According to transition-state theory on rev-vdW-DF2//r2SCAN+rVV10 (no better than guessing on published processes), the initial uptake of MoO2Cl2 after the inhibitor acetylacetone (enol) (100 Pa; a full layer wherever it stays) on clean Pt(111) compared with amorphous HfO2 with an OH density of 6.7 nm⁻² (p_precursor = 10 Pa) (remark: this method missed its lab check on sticking probabilities; first steps on ideal surfaces, not a film's selectivity; one patch of a glass that a learned potential made; the limits are for a further step that takes 1 s or no time; this approach missed its lab check on selectivity; uptake on HfO2 is rough; uptake on Pt(111) may be too high) has a lower estimate of log10 of the relative uptake rate, Pt(111) vs. HfO2, at T = 250 °C of -1.9 and an upper bound on log10 of the uptake-rate ratio, Pt(111) to HfO2, at 250 °C of 5.6.